With r²SCAN+D3(BJ)-ATM, we obtain for KF2 (R-3m) a lowest optical-branch frequency at the BZ center (negative for an imaginary mode) of 60.92 1/cm, a direction-averaged optical dielectric constant of 2.492 and a directionally averaged long-wavelength refractive index of 1.579.

With r²SCAN, we obtain for ZrNi2In3 (P6/mmm) a heat of formation of -0.06 eV atom⁻¹.

With r²SCAN, we obtain for Al4AsS3 (I4/mmm) a lattice parameter a of 5.177 angstrom, a c lattice constant of 10.34 angstrom, a crystal density of 3.345 g/cm³ and a mean nearest-neighbor separation of 2.584 angstrom.

With Stillinger-Weber (force field), we obtain for CdZn4STe4 (I-4) a volume per atom of 27.5 Å^3/atom.